Simulation summary

formula & case & theory & remark & C_Q(⁷¹Ga) [MHz] \\
\hline
non-crystalline InGaZnO4 formed by cooling at 270 kelvin per picosecond & Ga atom (bonded to 4 O; 3.13 Å from the defect) at interstitial H (charge -1; as H on metal; nearest metals In at 1.9 Å, In at 1.9 Å, Zn at 2.9 Å, Ga at 3.1 Å and Zn at 3.7 Å) & LAK on r2SCAN geometries & such values missed their lab check; a learned potential made the glass; usually not the lowest form at this charge & -21.3 \\